Computed values

Crystal, Space group, Method, Result
BaSnGe3O9, P-6c2, HSE06, calculated direct band gap 4.95 eV; calculated fundamental gap including spin–orbit effects 4.83 eV
triclinic RuW2Se4, P-1, r2SCAN+rVV10, magnetic moment 0.00 μB per atom
monoclinic Cs2LiAlAsP, C2/m, r2SCAN+rVV10, elastic shear modulus 18 GPa; E 43 GPa
tetragonal ZnGa2SnAs4, I-42m, r2SCAN, elastic shear modulus 41 GPa; E 102 GPa